First-principles data

amorphous In-Ga-Zn oxide (In:Ga:Zn = 2:2:1), O atom (neighbours In at 2.04 Å (which has 5 O), In at 2.09 Å (5 O), Zn at 2.31 Å (6 O), In at 2.37 Å (6 O)), defect-free, quenched sample 6, 1 eV broadening, energy scale calibrated to ZnO's measured peak; r2SCAN with a full core hole (remark: not checked against measurements; a learned potential made the glass); peak absorption cross section at the oxygen K edge (1st peak out of 4): 0.78 Mb; peak absorption cross section at the oxygen K edge (2nd peak out of 4): 0.77 Mb; maximum cross-section of the 3rd of 4 peaks in the O K-edge absorption spectrum: 0.66 Mb; O K-edge absorption cross section at the 4th of 4 peaks: 0.42 Mb
amorphous Ga-Zn oxide (Ga:Zn = 2:1), O atom (neighbours Ga at 1.85 Å (which has 5 O), Ga at 1.86 Å (4 O), Zn at 2.05 Å (5 O)), defect-free, quenched sample 3, 1 eV broadening, energy scale calibrated to ZnO's measured peak; r2SCAN with a full core hole (remark: not checked against measurements; a learned potential made the glass); peak absorption cross section at the oxygen K edge (1st peak out of 3): 1.02 Mb; peak absorption cross section at the oxygen K edge (2nd peak out of 3): 1.00 Mb; maximum cross-section of the 3rd of 3 peaks in the O K-edge absorption spectrum: 0.37 Mb
amorphous In-Ga-Zn-O (In:Ga:Zn = 5:1:6), O atom (neighbours In at 2.08 Å (which has 5 O), In at 2.17 Å (5 O), In at 2.18 Å (5 O), In at 2.32 Å (6 O)), pristine structure from quench run 6, 1 eV line broadening, absolute energy scale set by the measured peak of ZnO; r2SCAN with a full core hole (remark: not checked against measurements; a learned potential made the glass); peak absorption cross section at the oxygen K edge (1st peak out of 4): 1.08 Mb; peak absorption cross section at the oxygen K edge (2nd peak out of 4): 0.71 Mb; maximum cross-section of the 3rd of 4 peaks in the O K-edge absorption spectrum: 0.68 Mb; O K-edge absorption cross section at the 4th of 4 peaks: 0.41 Mb
amorphous InGaZnO4 quenched at 3 K/ps, O atom (neighbours Zn at 1.88 Å (which has 4 O), In at 2.09 Å (5 O), In at 2.09 Å (6 O)), pristine structure from quench run 8, 1 eV line broadening, absolute energy scale set by the measured peak of ZnO; r2SCAN with a full core hole (remark: not checked against measurements; a learned potential made the glass); peak absorption cross section at the oxygen K edge (1st peak out of 4): 0.97 Mb; peak absorption cross section at the oxygen K edge (2nd peak out of 4): 0.74 Mb; maximum cross-section of the 3rd of 4 peaks in the O K-edge absorption spectrum: 0.62 Mb; O K-edge absorption cross section at the 4th of 4 peaks: 0.56 Mb
amorphous In-Ga-Zn-O (In:Ga:Zn = 1:1:2), O atom (neighbours Zn at 1.96 Å (which has 3 O), Ga at 2.03 Å (3 O), In at 2.13 Å (5 O), Zn at 2.19 Å (4 O); 2.96 Å from the defect) at an O vacancy (charge 0; the missing O was bonded to 2 In, 1 Ga and 1 Zn; nearest metals Ga at 1.6 Å, In at 1.9 Å, Zn at 2.3 Å, In at 2.7 Å and Ga at 3.0 Å), spectrum broadened by 1 eV, photon energies calibrated using the experimental ZnO peak; r2SCAN with a full core hole (remark: not checked against measurements; a learned potential made the glass; includes a lasting rearrangement of the glass); peak absorption cross section at the oxygen K edge (1st peak out of 2): 0.89 Mb; peak absorption cross section at the oxygen K edge (2nd peak out of 2): 1.01 Mb
indium zinc oxide (amorphous, 1 In per 5 Zn), O atom (of a hydroxyl; neighbours Zn at 2.01 Å (which has 4 O), Zn at 2.10 Å (4 O), In at 2.15 Å (5 O); H at 0.997 Å; 1.0 Å from the defect) at interstitial H (charge +1; as a hydroxyl; nearest metals Zn at 2.4 Å, Zn at 2.4 Å, Zn at 2.5 Å, Zn at 2.6 Å and Zn at 2.7 Å), spectrum broadened by 1 eV, photon energies calibrated using the experimental ZnO peak; LAK with a full core hole on r2SCAN geometries (remark: not checked against measurements; a learned potential made the glass; includes a lasting rearrangement of the glass); peak absorption cross section at the oxygen K edge (1st peak out of 4): 1.03 Mb; peak absorption cross section at the oxygen K edge (2nd peak out of 4): 1.05 Mb; maximum cross-section of the 3rd of 4 peaks in the O K-edge absorption spectrum: 1.15 Mb; O K-edge absorption cross section at the 4th of 4 peaks: 0.43 Mb
amorphous In-Ga oxide (In:Ga = 1:2), O atom (of a hydroxyl; neighbours Ga at 1.87 Å (which has 4 O), In at 2.17 Å (6 O); H at 1.016 Å; 1.02 Å from the defect) at interstitial H (charge +1; as a hydroxyl; nearest metals Ga at 2.3 Å, In at 2.5 Å, Ga at 2.7 Å, Ga at 2.8 Å and In at 3.1 Å), 1 eV broadening, energy scale calibrated to ZnO's measured peak; r2SCAN with a full core hole (remark: not checked against measurements; a learned potential made the glass); peak absorption cross section at the oxygen K edge (1st peak out of 2): 0.75 Mb; peak absorption cross section at the oxygen K edge (2nd peak out of 2): 1.54 Mb
indium zinc oxide (amorphous, 1 In per 1 Zn), O atom (neighbours In at 2.12 Å (which has 5 O), In at 2.14 Å (6 O), In at 2.16 Å (5 O)), pristine structure from quench run 7, 1 eV line broadening, absolute energy scale set by the measured peak of ZnO; r2SCAN with half a core hole (remark: not checked against measurements; a learned potential made the glass); peak absorption cross section at the oxygen K edge (1st peak out of 3): 1.18 Mb; peak absorption cross section at the oxygen K edge (2nd peak out of 3): 0.77 Mb; maximum cross-section of the 3rd of 3 peaks in the O K-edge absorption spectrum: 0.79 Mb